Computed values

Compound	Symmetry	Case	Functional	Remark	Total magnetic moment per atom [μB/atom]
MoFe2B4	Immm, No. 71	uniaxially strained by +1.5% along [001], zero transverse strain	LDA (VWN)	-	0.19
Co3Pd	P-3m1	+3% uniaxial strain along [0001]	PBE	-	1.33
MnCoPd3Ni3	P-4m2, No. 115	-	r2SCAN	not the ground state; doubtful	0.47
Tl2Ti3VO9	C2/m, No. 12	-	PBE+U	-	0.07
RbCrPbO4	Pnma, No. 62	-	PBE+U	-	0.14
TiHf2NbO8	P2, No. 3	uniaxially strained by +1.5% along [010], zero transverse strain	vdW-DF-cx	-	0.06
ScTaVCo	P4mm	on the lattice of ScTaMnCo	PBE	-	0.28
FeCo4Ni3	P3m1	-	PBEsol	-	1.33